{"compound": "cubic iridium (Ir)", "space_group": "Fm3̄m", "system": "free-standing (110) slab, 1.09 nm thick,, 8 atomic layers, with 9.5 F atoms/nm² adsorbed in an ordered layer on the top face", "method": "DFT (r2SCAN)", "remark": "this method missed its lab check on elements' work functions; magnetic here, unlike the bulk, perhaps spuriously", "(Φ_top + Φ_bottom)/2 [eV]": 6.23}
{"compound": "rhombohedral indium gallium zinc oxide (ZnInGaO₄)", "space_group": "R3m", "system": "Fe_Ga, ordered model, charge +1, 4 unpaired electrons, no free-carrier scattering, averaged over directions", "method": "r2SCAN + T-matrix and Boltzmann transport", "remark": "this method missed its lab check on dopants that give free carriers; the defect's scattering is probably a little low; leaves out scattering by the defect's spin or reorientation; the change in the bonds probably reaches beyond the atoms calculated; the real, disordered material conducts heat much less well", "lattice contribution to the thermal conductivity at 300 K with 1 × 10¹⁷ defects per cm³ [W/(m·K)]": 24.8, "κph (T = 300 K, n_def = 1 × 10¹⁸ cm⁻³) [W/(m·K)]": 24.8, "lattice thermal conductivity at 300 K for a defect concentration of 1 × 10¹⁹ cm⁻³ [W/(m·K)]": 24.7, "κ_latt(300 K) at a defect concentration of 1×10²⁰ cm⁻³ [W/(m·K)]": 23.9, "lattice thermal conductivity at 300 K for a defect concentration of 1 × 10²¹ cm⁻³ [W/(m·K)]": 19.6}
{"compound": "zinc oxide (ZnO)", "system": "Hᵢ–Cu_Zn pair, charge 0, Cs symmetry, local vibrational mode: the 4th highest of 4, mostly of atoms other than the defect's H, in a phonon gap", "method": "DFT (r2SCAN)", "remark": "its lab check passed, but had no case like this", "harmonic wavenumber ν̃ [1/cm]": 333, "harmonic frequency with the defect's H replaced by D [1/cm]": 322, "¹⁸O-labelled mode wavenumber in the harmonic approximation (label replacing one ¹⁶O at 0.99 Å from the H of the defect) [1/cm]": 321}
{"compound": "the reaction NH3* + Cl* → NH2* + HCl* on Al/Co-terminated CoAl(110)", "method": "harmonic transition-state theory on rev-vdW-DF2", "remark": "this method missed its lab check on barriers", "base-10 logarithm of the per-site forward rate constant in s⁻¹ at 200 °C and unit coverages": -4.4, "base-10 logarithm of the per-site forward rate constant in s⁻¹ at 300 °C and unit coverages": -1.4, "base-10 logarithm of the per-site forward rate constant in s⁻¹ at 400 °C and unit coverages": 0.7, "log10 of the reverse reaction rate per site in s⁻¹ at unit coverages and 300 °C": 10.6}
{"compound": "Si(100)-(2×1) with the dangling bond of every dimer atom saturated by one Cl", "system": "surface Si atom (bonded to 2 Si, and to N of the adsorbate; 3.4 Å below the adsorbate-free surface's top heavy atom) beside reacted NF3 (split into N (on Si) and 3 × F (on Si)), coverage 0.85 per nm²", "method": "HSE06 ΔSCF on r2SCAN+rVV10 geometries", "remark": "other products may be lower", "Si 2p3/2 XPS peak position on a binding-energy scale zeroed at the adsorbate-free surface's vacuum level and calibrated with one measured line [eV]": 105.67, "Si 2p3/2 CLS relative to the substrate component [eV]": 0.60}
{"compound": "gas-phase reaction SnCl3(NHiPr) → SnCl3 + NHiPr", "method": "r2SCAN-D4//PBE0-D3(BJ)", "remark": "not checked against measurements", "bond dissociation enthalpy (BDE) at 298 K [kJ/mol]": 251.0}
{"compound": "amorphous phase of In-Ga-Zn-O with 1:1:2 cation stoichiometry", "system": "Zn atom (bonded to 5 O at 1.93 to 2.27 Å), defect-free, quenched sample 3", "method": "DFT (r2SCAN)", "remark": "such values missed their lab check; a learned potential made the glass", "⁶⁷Zn quadrupole coupling C_Q (eQV_zz/h) [MHz]": 14.8, "ηQ": 0.56}
{"compound": "5-layer stack of MoS2 in AbA CaC BcB CbC BaB stacking", "system": "sites lettered from the bottom, anions in capitals", "method": "DFT (LDA)", "remark": "not checked against measurements", "valence band edge referenced to the upper vacuum level [eV]": -5.452, "conduction band edge with respect to the vacuum level above the slab [eV]": -4.671}
{"compound": "bare, unpassivated (0001) surface of the α polymorph of Al₂O₃", "system": "Si atom (bonded to 2 C and 2 N) of intact adsorbed SiMe2(NMe2)2, coverage 0.73 per nm²", "method": "HSE06 ΔSCF on r2SCAN+rVV10 geometries", "remark": "its lab check passed, but had no case like this; at best metastable, as a reacted form is lower", "Si 2p3/2 XPS peak position on a binding-energy scale zeroed at the adsorbate-free surface's vacuum level and calibrated with one measured line [eV]": 107.54}
{"compound": "Sn-doped monoclinic Hf₀.₅Zr₀.₅O₂ (P21/c) with 6.25% of cation sites doped and uncompensated O vacancies on 1.56% of O sites", "system": "stress-free, one quasi-random Hf15Zr15Sn2O63 cell", "method": "DFT (r2SCAN)", "remark": "not checked against measurements", "mean static dielectric constant at fixed strain": 19.5, "orientationally averaged ε∞": 4.80, "smallest eigenvalue of the static εr tensor at zero strain change": 16.1, "intermediate principal static dielectric constant (strain-clamped)": 20.3, "largest principal static εr at constant strain": 22.1}
{"compound": "NH₃* dissociation to NH₂* + H* at the (111) surface of molybdenum", "method": "RPBE//rev-vdW-DF2", "activation barrier relative to the adsorbed reactant [eV]": 0.96, "Ea,app (from the gas-phase reactant) [eV]": 0.28}
{"compound": "SiOCH model surface of methylated a-SiO₂ (2.8 Si-CH₃/nm², 1.4 OH/nm²)", "system": "reaction O-H* + HBpin → O-B(pin)* + H2 (HBpin = pinacolborane), 1.45 nm² cell, gas at 10 Pa", "method": "transition-state theory on optB88-vdW//r2SCAN+rVV10", "remark": "not checked against measurements; one patch of a glass that a learned potential made; the slab may have a lower form", "Arrhenius-form activation energy for release of the gaseous product from the surface at 250 °C [eV]": 0.04, "base-10 logarithm of the product desorption rate constant in s⁻¹ at 250 °C": 11.5}
{"compound": "bare Cu(111) surface", "system": "ordered monolayer of the carboxylic acid C12H22O2 (R-COOH → RCOO* + ½ H2, R = undec-10-enyl), 3.64 molecules per nm², 1 per cell", "method": "rev-vdW-DF2", "gauche defect count of the molecular tails [per cell]": 0, "average number of bonds to the surface [per molecule]": 2, "average adsorbate–substrate bond length d(O–Cu) [angstrom]": 2.00}
{"compound": "an isolated pair of neutral Cl and Re atoms", "system": "lowest electronic state found, relative to the separate atoms", "method": "scalar-relativistic ωB97M-V", "remark": "not checked against measurements; lacks spin-orbit coupling, which matters here", "potential energy of interaction with the atoms 1.6 Å apart [eV]": 6.012, "potential energy of interaction with the atoms 1.8 Å apart [eV]": -0.275, "potential energy of interaction with the atoms 2 Å apart [eV]": -2.593}
{"compound": "gaseous AsMe2", "method": "PBE0-D3(BJ)", "molecular dipole [D]": 1.13, "highest occupied molecular orbital eigenvalue, ε_HOMO [eV]": -5.79, "calculated H-L gap [eV]": 3.56, "zero-point correction [kJ/mol]": 190.6, "S⦵(298 K) [J/(mol K)]": 309, "strongest IR band position (harmonic) [1/cm]": 589}
{"compound": "NH adsorbed on the clean W(110) surface", "system": "coverage 0.88 per nm², intact", "method": "rev-vdW-DF2", "remark": "the same calculation in r2SCAN+rVV10 missed its lab check", "adsorption energy, defined as E(adsorbate/surface) − E(surface) − E(free adsorbate) [eV]": -6.18}